Task: estimate the HISS+SOC result for PtB(11-20) [#164] (d_slab = 7.7 Å).
Answer: density of states within about 0.2 eV of the Fermi level 0.186 states/eV per atom

Task: estimate the BEEF-vdW result for Cu2FeAlO4 [#164].
Answer: density of states within about 0.2 eV of the Fermi level 0.520 states/eV per atom, spin polarisation near the Fermi level 3.61 % and largest spin moment on one atom 3.654 μB

Task: estimate the HSE06 result for Ta3Te4(0001) [#176] (d_slab = 5.3 Å).
Answer: density of states within about 0.2 eV of the Fermi level 0.330 states/eV per atom

Q: What does PBEsol give for the (110) surface of VRhNiZn [P4mm] (7.7 Å film)?
A: The density of states within about 0.2 eV of the Fermi level is 0.870 states/eV per atom.

Q: What does HSEsol give for the (010) surface of CoNiB [Fdd2] (9.2 Å film)?
A: The density of states within about 0.2 eV of the Fermi level is 0.411 states/eV per atom.

Task: estimate the AM05 result for the (110) surface of LaAuIn [Pnma] (8.1 Å film).
Answer: density of states within about 0.2 eV of the Fermi level 0.653 states/eV per atom

Task: estimate the LDA result for FeCo4Ni4(001) [#139] (d_slab = 3.5 Å) (remark: doubtful).
Answer: density of states within about 0.2 eV of the Fermi level 1.687 states/eV per atom and spin polarisation near the Fermi level -72.38 %

Task: estimate the LDA result for Al8Si [#139] (remark: doubtful).
Answer: density of states within about 0.2 eV of the Fermi level 0.419 states/eV per atom

Task: estimate the r2SCAN+rVV10 result for Co2ZnAl3(110) [#123] (d_slab = 6.1 Å).
Answer: density of states within about 0.2 eV of the Fermi level 0.329 states/eV per atom and largest spin moment on one atom 1.276 μB

Q: What does HSE06 give for EuIrSn2(001) [#63] (d_slab = 3.7 Å)?
A: The density of states within about 0.2 eV of the Fermi level is 0.533 states/eV per atom, the spin polarisation near the Fermi level is 29.24 % and the largest spin moment on one atom is 6.941 μB.

Task: estimate the r2SCAN result for VPd2Cu(110) [#123] (d_slab = 7.7 Å).
Answer: density of states within about 0.2 eV of the Fermi level 0.826 states/eV per atom

Task: estimate the vdW-DF2 result for Ta2SnSe4 [Imm2].
Answer: density of states within about 0.2 eV of the Fermi level 0.392 states/eV per atom

Q: What does PBEsol give for a (11-20) slab of InAu2SbBi2 (approximately 9 Å thick, indexed in the ordered unit cell, with Sn on the outermost In sites)?
A: The density of states within about 0.2 eV of the Fermi level is 0.464 states/eV per atom.

Q: What does r2SCAN give for Ta5Mo3(110) [#123] (d_slab = 9.1 Å)?
A: The density of states within about 0.2 eV of the Fermi level is 0.771 states/eV per atom.

Task: estimate the r2SCAN result for SrNiCuSi(11-20) [#187] (d_slab = 6.1 Å).
Answer: density of states within about 0.2 eV of the Fermi level 0.771 states/eV per atom

Task: estimate the PBEsol result for TiV5Mn4(101) [#123] (d_slab = 11.2 Å).
Answer: density of states within about 0.2 eV of the Fermi level 0.835 states/eV per atom

Task: estimate the HISS result for CaPtAl4(110) [#63] (d_slab = 12.1 Å).
Answer: density of states within about 0.2 eV of the Fermi level 0.260 states/eV per atom

Q: What does LDA give for the (100) surface of Y4SiAs2Se [I-4m2] (8.6 Å film)?
A: The density of states within about 0.2 eV of the Fermi level is 0.154 states/eV per atom.

Q: What does PBEsol give for V2GeO6(100) [#12] (d_slab = 13.8 Å)?
A: The density of states within about 0.2 eV of the Fermi level is 0.327 states/eV per atom, the spin polarisation near the Fermi level is 97.84 % and the largest spin moment on one atom is 0.940 μB.

Q: What does LDA give for Pt5P2(001) [#15] (d_slab = 11.0 Å)?
A: The density of states within about 0.2 eV of the Fermi level is 0.489 states/eV per atom.

Q: What does LDA give for the (100) surface of V5Al2 [C2/m] (4.6 Å film)?
A: The density of states within about 0.2 eV of the Fermi level is 1.298 states/eV per atom.

Q: What does HSE06 give for NbRu3Ni2Al4 [#38]?
A: The density of states within about 0.2 eV of the Fermi level is 0.324 states/eV per atom.

Q: What does r2SCAN+D3(BJ)-ATM give for Au3Sn2Sb(110) [#15] (d_slab = 13.1 Å) (remark: doubtful)?
A: The density of states within about 0.2 eV of the Fermi level is 0.422 states/eV per atom.

Q: What does SCAN+rVV10 give for MgCoGe(100) [#129] (d_slab = 17.3 Å)?
A: The density of states within about 0.2 eV of the Fermi level is 0.661 states/eV per atom.